LiInI2 (lithium indium iodide) (R-3m, #166) was studied in r2SCAN+rVV10, where its ΔH_f equals -0.89 eV/atom. TmAu3 intermetallic (Pmmn, #59) was studied in DFT-r2SCAN, where its ΔH_f equals -0.78 eV/atom. YSbBr6 (P312) was studied in r2SCAN+rVV10, where its ΔH_f equals -1.39 eV/atom. TiMo intermetallic (Imma, #74) was studied in DFT-r2SCAN, where its ΔH_f equals -0.11 eV/atom. NaW3O9 (Pmmm) was studied in r2SCAN+rVV10, where its ΔH_f equals -2.27 eV/atom. Within DFT-r2SCAN, CaMgAl4 (F-43m) is found to have a ΔH_f of -0.16 eV/atom. TbAgTe2 (terbium silver telluride) (P-42_1m, #113) was studied in DFT-r2SCAN, where its ΔH_f equals -1.10 eV/atom. Within DFT-r2SCAN, Na2Zn2O3 (sodium zinc oxide) (P2_1/c, #14) is found to have a ΔH_f of -1.58 eV/atom. ordered Ge0.75Si0.25O2 (Cmmm, #65) was studied in DFT-HSE06, where its ΔH_f equals -1.95 eV/atom. Sr2Mg(BO3)2 (R-3m) was studied in DFT-r2SCAN, where its ΔH_f equals -3.04 eV/atom. ordered Sn0.5Si0.5O2 (I4_1/amd, #141) was studied in DFT-r2SCAN, where its ΔH_f equals -2.30 eV/atom. Within r2SCAN+rVV10, AcSnBr (actinium tin bromide) (P4/nmm, #129) is found to have a ΔH_f of -1.44 eV/atom. As measured, AlBr3 (P21/c) has a formation enthalpy of -527.2 kJ/mol, or -1.366 eV/atom (monoclinic, 298 K). AlBr3 (aluminum bromide) (P2_1/c, #14) was studied in r2SCAN+rVV10, where its ΔH_f equals -1.23 eV/atom. CaPbS2 (calcium lead sulfide) (R-3m, #166) was studied in DFT-r2SCAN, where its ΔH_f equals -1.54 eV/atom. Ac5Ge3 (P63/mcm) was studied in DFT-r2SCAN, where its ΔH_f equals -0.70 eV/atom. Au3Zn intermetallic (I4/mmm, #139) was studied in DFT-r2SCAN, where its ΔH_f equals -0.13 eV/atom.